Calculated properties

## RhLaP in I4₁md
HISS+SOC results
calculated band gap: 0.00 eV
lab value: band gap 0 eV (a metal, no gap)

## tungsten diphosphide in Immm, on the lattice of TaP2
HSEsol results
density of states within about 0.2 eV of the Fermi level: 0.409 states/eV per atom

## Ti₂SrCa₂O₇ in I4/mmm
hybrid DFT (HSE06) results
calculated band gap: 3.35 eV

## NiPdGaAl in F-43m
DFT-PBEsol results
resistivity at 300 K: 11.7 μΩ cm

## ordered Sr₂AsCl₀.₅Br₀.₅ in P2/m
DFT-PBEsol results
calculated smallest direct gap: 1.240 eV

## Heusler SnPd₂Ti
SevenNet-l3i5 (machine-learned potential) results
volume: 16.9 Å³ per atom

## MgK₂BrClI₂ in Immm
DFT (LDA) results
formation energy: -1.83 eV per atom

## Mg₃CaSe₄ in Cm
vdW-DF-cx results
volume: 28.8 Å³ per atom

## Co2CuAl in Fm-3m, on the lattice of Rh2CuAl
revTPSS results
net magnetic moment: 0.51 μB per atom

## hcp hafnium, +1% biaxial strain in the (10-10) plane, other dimensions held
DFT-PBEsol results
density of states within about 0.2 eV of the Fermi level: 0.827 states/eV per atom
mean Fermi velocity: 3.847 10⁵ m/s
Drude plasma energy (mean over directions): 4.151 eV
resistivity times mean free path, ρλ (mean over directions): 13.89 10⁻¹⁶ Ω m²
energy relative to the unstrained cell: 3.763 meV/atom
mean in-plane stress, positive in tension: 2.664 GPa

## AlInZnSeS₃ in P1
DFT (r2SCAN) results
remark: doubtful
hole mass (harmonic mean over directions): 1.197 m_e

## ZrSeH₂ in R3m, on the lattice of ZrSH2
hybrid DFT (HSE06) results
calculated smallest direct gap: 1.031 eV

## SnAlAgSc in Pmmm
DFT-PBEsol results
Poisson's ratio (Hill average): 0.278
longitudinal speed of sound in a polycrystal: 4.793 km/s
transverse speed of sound in a polycrystal: 2.657 km/s
elastic Debye temperature: 330.7 K

## ZnS in R3m
Stillinger-Weber (force field) results
lowest optical phonon at the zone centre (negative if imaginary): 56.73 cm⁻¹

## GaRh₃CaGe in P-6m2
MS-PBEl results
volume: 17.1 Å³ per atom

## Pb₂Cs₂O₃ in R-3m
GAM results
elastic constant C13: 4.02 GPa
elastic constant C33: 27.90 GPa
elastic constant C44: 7.00 GPa
Poisson's ratio (Hill average): 0.226
longitudinal speed of sound in a polycrystal: 2.481 km/s
transverse speed of sound in a polycrystal: 1.476 km/s